Simulation summary

| Crystal | System | Functional | Remark | Energy relative to O on the surface [eV] |
|---|---|---|---|---|
| interstitial O atom beneath the Ir(111) surface | the most weakly bound atom of an adsorbed layer of 15.5 O atoms/nm² (9 per cell), with the others left on the surface, most stable site up to 2.15 Å deep | r²SCAN+rVV10 on rescaled rev-vdW-DF2 geometries | the same calculation in rev-vdW-DF2 missed its lab check on pure metals; metastable, as a structure with a displaced host atom lies lower; reference state: metastable, as a structure with a displaced host atom lies lower | 1.15 |
| subsurface interstitial O under the Ni/Si-terminated NiSi(010) surface | axes b < a < c, the most weakly bound atom of an adsorbed layer of 10.4 O atoms/nm² (6 per cell), with the others left on the surface, most stable site up to 2.15 Å deep | r²SCAN+rVV10 on rescaled rev-vdW-DF2 geometries | the same calculation in rev-vdW-DF2 missed its lab check on pure metals; a whole plane shifted sideways, so it may depend on the slab's size; metastable, as a structure with another adatom moved lies lower | 1.39 |